With r2SCAN, we obtain for a (11-20)-oriented surface of ZnHg4Se2Te3 (#160) (8.9 Å thick layer) a valence band maximum below the vacuum level of 5.34 eV.

Calculations on a (11-20)-oriented surface of Mg2SeTe (#166) (10.0 Å thick layer) with SCAN yield a valence band maximum below the vacuum level of 4.88 eV.

Calculations on a (100)-oriented surface of MnMgRbCl6 (#5) (9.8 Å thick layer) with r2SCAN yield a valence band maximum below the vacuum level of 7.19 eV.

Calculations on a (010)-oriented surface of AlGa4As5 (#8) (4.0 Å thick layer) with r2SCAN+D3(BJ) yield a valence band maximum below the vacuum level of 5.60 eV.

With PBEsol, we obtain for a (10-10)-oriented surface of alpha-uranium trioxide (#164) (9.8 Å thick layer) a valence band maximum below the vacuum level of 7.33 eV.

With TM, we obtain for a (010)-oriented surface of Sn5Se4 (#14) (11.4 Å thick layer) a valence band maximum below the vacuum level of 4.29 eV.

With LDA, we obtain for a (11-20)-oriented surface of Al3In2P3Sb2 (#160) (6.2 Å thick layer) a valence band maximum below the vacuum level of 5.21 eV.

With PBEsol, we obtain for the (11-20) surface of In2Al2N3P (P3m1) (6.8 Å film) a valence band maximum below the vacuum level of 4.92 eV.

Calculations on a (100)-oriented surface of MnK2I5 (#107) (4.2 Å thick layer) with r2SCAN yield a valence band maximum below the vacuum level of 6.01 eV.

With HSE06, we obtain for the (10-10) surface of CdZn2S2Se (P63mc) (3.4 Å film) a valence band maximum below the vacuum level of 6.33 eV.

Calculations on a (100)-oriented surface of HfGeSe (#129) (7.4 Å thick layer) with r2SCAN yield a valence band maximum below the vacuum level of 4.63 eV.

With HSE06, we obtain for a (11-20)-oriented surface of CoSrAsO6 (#149) (4.9 Å thick layer) a valence band maximum below the vacuum level of 8.36 eV.

Calculations on the (100) surface of GaI2 (C2) (12.4 Å film) with rMS-RPBEl yield a valence band maximum below the vacuum level of 6.47 eV.

Calculations on the (010) surface of Sn2GeSi (P21/m) (6.4 Å film, hydrogen-capped) with WC yield a valence band maximum below the vacuum level of 4.57 eV.

With r2SCAN+rVV10, we obtain for a (11-20)-oriented surface of ScLuLa2O6 (#156) (7.4 Å thick layer) a valence band maximum below the vacuum level of 4.34 eV.

With r2SCAN+SOC, we obtain for the (10-10) surface of Rb2NaIrBr6 (P-3m1) (12.7 Å film) a valence band maximum below the vacuum level of 4.92 eV.